Calculations on rhombohedral tin selenide (SnSe2) (R-3m, no. 166) with r2SCAN+D3(BJ) (remark: doubtful) yield a unit cell dimension c of 18.99 Å.
Calculations on hexagonal Sr2PtCu intermetallic (P63/mmc, no. 194) with GGA-PBEsol yield a volume of 31.0 Å3/atom.
With TPSS, we obtain for cubic yttrium oxide (YO2) (Fm-3m, no. 225) (remark: doubtful: it includes the strain energy of another functional's geometry) a ΔE relative to C2/m of 299.2 meV per atom.
Calculations on ZrIr3B (Pm-3m) with r2SCAN meta-GGA yield a power reflection coefficient at 589 nm of 39.01 %, a 589 nm refractive index of 3.989, a k at 589 nm of 1.128, a 193 nm refractive index of 1.519 and a k at 193 nm of 2.162.
Calculations on tetragonal Fe2Co5Zn intermetallic (I4/mmm, no. 139) with GGA-PBEsol yield a ρ_calc of 8.923 g/cm^3, a mean NN distance of 2.410 Å, a lattice constant a of 3.975 Å, a unit cell dimension c of 11.11 Å and an average distance from the Co site to its 12 nearest neighbors of 2.549 Å.
With MACE-MPA-0 (machine-learned potential), we obtain for Co4Ga3Sn (R-3m) a volume of 12.8 Å3/atom.
With MS2, we obtain for tetragonal YScPt2 intermetallic (P4/mmm, no. 123) a DOS near E_F (about ±0.2 eV) of 0.579 states/eV per atom and a mean carrier speed at the Fermi energy of 6.572 10⁵ m/s.
Calculations on monoclinic SbP5 (Cm, no. 8) (-1.5% biaxial strain in the (001) plane) with rev-vdW-DF2 yield a DOS near E_F (about ±0.2 eV) of 0.127 states/eV per atom, a strain energy of 3.871 meV per atom and an average in-plane stress (tensile positive) of -2.004 GPa.
With rVV10, we obtain for orthorhombic C3H5N3O8 (Cmc21, no. 36) an E_form of -0.32 eV per atom.
Calculations on Y3AlO6 (R3) (at 3 GPa) with GGA-PBEsol yield a lowest zone-center optical phonon frequency (negative if imaginary) of 162.8 cm-1, an average electronic part of the relative permittivity of 4.225, a direction-averaged n(0) of 2.055 and a signed birefringence (n_ε − n_ω) of -0.060.
Calculations on rhombohedral rubidium tantalum chloride (RbTaCl6) (R-3m, no. 166) with HSE06 hybrid DFT yield a unit cell dimension c of 8.721 Å, a ρ_calc of 3.158 g/cm^3 and a mean NN distance of 2.501 Å.
Calculations on KSbTe2 (R3m) (on the lattice of RbSbTe2) with GGA-PBEsol yield an elastic stiffness constant C33 of 40.35 GPa, an elastic stiffness constant C44 of 11.65 GPa, a Voigt-Reuss-Hill Poisson ratio ν_VRH of 0.256, an aggregate compressional wave velocity V_P of 2.923 km/s, a transverse elastic wave velocity in the polycrystal of 1.673 km/s and a Debye temperature Θ_D from the average sound velocity of 166.9 K.
Calculations on monoclinic Pb2Zn2GeO8 (C2/m, no. 12) with HSE06 hybrid DFT yield a calculated bandgap of 1.78 eV.
With r2SCAN meta-GGA, we obtain for monoclinic In3B2Sb3P2 (C2/m, no. 12) (remark: doubtful: it includes the strain energy of another functional's geometry) an E_form of 0.26 eV per atom.
Calculations on beta-Nb2C (P-31m) (-3% uniaxial strain along [11-20]) with PET-OMAD-S (machine-learned potential) yield a strain energy of 9.426 meV per atom and a σ (uniaxial, tension positive) of -7.303 GPa.
With SevenNet-0 (machine-learned potential), we obtain for Na6Si2O7 (P2/c) a G_VRH of 24.44 GPa, an isotropic Young's modulus in the Voigt–Reuss–Hill (VRH) scheme of 62.79 GPa, a Voigt-Reuss-Hill Poisson ratio ν_VRH of 0.284, an aggregate compressional wave velocity V_P of 5.724 km/s, a transverse elastic wave velocity in the polycrystal of 3.142 km/s and a Debye temperature Θ_D from the average sound velocity of 436.0 K.
Calculations on orthorhombic C5H10CdN4O4S2 (P212121, no. 19) (at 4 GPa) with PBEsol+D3(BJ) yield an electron effective mass m* of 3.07 m_0.
Calculations on monoclinic cesium potassium silver phosphide (Cs3KAg2P2) (Pm, no. 6) with r2SCAN meta-GGA yield a directionally averaged hole effective mass (harmonic mean) of 1.731 m_0, a G_VRH of 7.67 GPa, an isotropic Young's modulus in the Voigt–Reuss–Hill (VRH) scheme of 20.43 GPa, a Voigt-Reuss-Hill Poisson ratio ν_VRH of 0.332 and an aggregate compressional wave velocity V_P of 2.625 km/s.
With GW (G₀W₀@PBE), we obtain for trigonal Sn2TiSSe5 (P3m1, no. 156) a calculated bandgap of 1.00 eV.
Calculations on tetragonal Ga2CoFeV2Mo2 (P-4m2, no. 115) with PET-OMat-S (machine-learned potential) yield a G_VRH of 52.72 GPa, an isotropic Young's modulus in the Voigt–Reuss–Hill (VRH) scheme of 143.6 GPa, an elastic stiffness constant C11 of 263.4 GPa, an elastic stiffness constant C12 of 102.7 GPa, an elastic stiffness constant C13 of 154.0 GPa and an elastic stiffness constant C33 of 211.5 GPa.
Calculations on trigonal Mn2Ni3Zn intermetallic (P-3m1, no. 164) with PET-OMat-S (machine-learned potential) (remark: without LO-TO splitting) yield a top zone-centre optical mode of 253 cm-1.
Calculations on Ta7Mo (P4/mmm) with EAM (force field) (remark: without LO-TO splitting) yield a top zone-centre optical mode of 188 cm-1.
Calculations on rutile TiO2 with GGA-PBEsol yield a directionally averaged hole effective mass (harmonic mean) of 2.952 m_0 and a maximum zone-centre vibrational frequency of the computational cell of 795.2 cm-1. In experiments on TiO2 (anatase, I41/amd), the hole mass is 0.8 m_e (298 K).
Calculations on monoclinic Cd8S5SeTe2 (P2/m, no. 10) with r2SCAN meta-GGA yield an E_form of -0.57 eV per atom.